Computed values

r²SCAN+rVV10 predicts that the H2/wurtzite ZnO(10-10) adsorption system, fluorinated surface with 11.9 fluorine atoms/nm² (adsorbed without dissociation, 0.75/nm²) (remark: not checked against measurements; the surface is metastable, as it has a lower form) has an adsorption energy (negative if bound) of -0.09 eV.
HSE06 hybrid DFT gives Cu at the Bi position in Aurivillius-phase strontium bismuth tantalate [Cmc21, orthorhombic] (chemical potentials referenced to the elemental phases) (remark: not checked against measurements) a formation energy with Fermi level at valence band top (charge -2) of 7.11 eV.
r²SCAN ΔSCF on r²SCAN+rVV10 geometries predicts that a B atom (in BI; bonded to I, and to 3 Cu of the surface) of reacted BI3 (split into BI (on Cu) and 2 × I (on Cu)) on bare Cu(111) (coverage 1.14 per nm²) (remark: its lab check passed, but had no case like this; other products may be lower) has a core-level B 1s binding energy (from the Fermi level, calibrated to one measured line) of 188.97 eV.
r2SCAN meta-GGA predicts that F at the N position in wurtzite gallium nitride (defect charge 0, C1 point symmetry) has a mean distance from F to 2 Ga neighbours (for the defect's F) of 1.946 Å and a net spin moment of 0 μB.
ωB97X-D3(BJ) predicts that an intermediate of the gas-phase ligand exchange TaCp(CO)4 + AlH3 → TaH(CO)4 + AlH2Cp (S = 0, new bonds formed and old bonds not yet broken) has an entropy at 298 K and 1 bar relative to the separated reactants of -150.3 J/(mol K), a Ta-Al distance (additional bond between the two reactants) of 3.23 Å, a Ta-Al Mayer bond order (additional bond between the two reactants) of 0.22 and a total Hirshfeld charge on the first reactant's atoms of 0.13 e.
r²SCAN+rVV10 gives anatase-type TiO2 containing 1 oxygen vacancy and 1 Ti-site Sr for every 12 formula units (lowest-energy configuration found, zero stress) (remark: this method missed its lab check; the rutile cell is probably only metastable; the rutile cell is partly reconstructed; the rutile cell can't hold a distortion that may lower it; the anatase cell is partly reconstructed; these methods wrongly put other TiO2 phases below rutile) an energy relative to the rutile phase of -5.8 meV per formula unit.
LAK on r²SCAN geometries predicts that an O atom (bonded to 1 Ga and 3 Zn; 2.98 Å from the defect) at interstitial H (charge -1; as a hydroxyl; nearest metals Zn at 2.3 Å, Zn at 2.4 Å, In at 3.0 Å, Ga at 3.0 Å and In at 3.0 Å) in amorphous InGaZnO4 (cooled at 270 K/ps) (remark: such values missed their lab check; a learned potential made the glass; metals trap two of the electrons, and in HSE06 such forms are almost never as stable as charge +1) has a quadrupole coupling C_Q of ¹⁷O of 1.84 MHz.
harmonic transition-state theory on rev-vdW-DF2 gives the reaction Ir(MeCp)(cod)* → Ir(MeCp)* + cod* on Ir(111) precovered with 1.2 (MeCp) per nm² (1.61 nm² cell, cod: 1,5-cyclooctadiene) (remark: this method missed its lab check on clean surfaces' barriers; a lower path, on which other bonds change too, may exist; DFT didn't follow the whole path; may be too fast, as any rise to the separated fragments isn't counted) a log10 of the forward rate constant in s⁻¹ (200 °C) of -7.6, a log10 of the forward rate constant in s⁻¹ (300 °C) of -4.0, a log10 of the forward rate constant in s⁻¹ (400 °C) of -1.4 and a log10 of the reaction probability per collision from the gas (300 °C, if the layer doesn't block it) of -11.7.